Computed values

complex of one oxygen vacancy and 2 hydrogen atoms near the a-HfO₂/a-Al₂O₃ interface, in the amorphous Al₂O₃, 0.1 Å away from interface 1 by r2SCAN (remark: one site in one model; the defect moves or rebonds away from this site; a lower structure may be missing; the passivant doesn't stay bonded at the defect; its depth differs with its charge; not checked against measurements) => binding energy (positive if bound) relative to 2 separate atoms of interstitial H 5.8 Å into the amorphous HfO₂, Fermi level at the VBM of amorphous HfO₂ -1.53 eV, E_bind (>0 if bound) with respect to 2 separate H_i at 5.8 Å inside a-HfO₂, EF at the a-HfO₂ mid-gap -1.53 eV